* Al1 Re2 Ta1 (Fm-3m, cubic), spin-orbit: if heavy: Ziman's formula (on r2SCAN's electron-phonon coupling, with PBEsol's spin-orbit correction) rise of the phonon-limited resistivity with temperature at 300 K in r2SCAN, with any correction for spin-orbit coupling 0.362 % per K
* weberite-type Ag2Te2O7: HSE theoretical band gap 0.67 eV
* Mo11 N22 Na6 Zn5 (P3m1, trigonal), wavelength: 633, thickness: 10: PBEsol, for the best-conducting or the mean polarisation (remark: above a zero of ε1 at 0.92 eV that is too damped to count) energy of the lowest plasmon for the best-conducting or the mean polarisation 13.45 eV
* B6 Sc2 Ta1 (P6/mmm, hexagonal), (10-13) surface plane: r²SCAN surface energy 2.77 J/m2
* Ni4B3 (Pnma): r²SCAN energy of formation -0.28 eV/atom; vs expt.: formation enthalpy -179.1 kJ/mol, or -0.2652 eV/atom (orthorhombic, 298 K)
* Ge4 Hf4 O20 Pb1 Sr3 (P-1, triclinic): r²SCAN density 6.63 g/cm³, energy above competing phases 2 meV/atom, cohesive energy 6.19 eV/atom
* Re2 Ta1 Ti1 (R-3m, rhombohedral), (11-26) surface plane: r²SCAN work function 3.97 eV
* Na1 O2 Ta1 (P-6m2, hexagonal): r²SCAN theoretical band gap 1.66 eV
* Cu2 Fe1 O4 Rh1 (P2/m, monoclinic), gap: HSE06, wavelength: 193, thickness: 500: r2SCAN+U theoretical Kane energy of the transition across the least direct gap 0.00 eV
* Ag3 Mg2 O3 (R-3m, rhombohedral): r²SCAN mean ε2 of the transitions between bands from 800 to 2500 nm 10.7, mean absorption of a small sphere in water from 700 to 1350 nm 7.3 μm² per μm³, mean absorption of a small sphere in water from 400 to 700 nm 32.5 μm² per μm³
* O9 Sn3 W2 (P21/c, monoclinic), (0 1 0) surface plane: r²SCAN surface energy 0.21 J/m2
* Hf1 Pd6 Sc1 (Fm-3m, cubic): r²SCAN net moment 0.00 μB/atom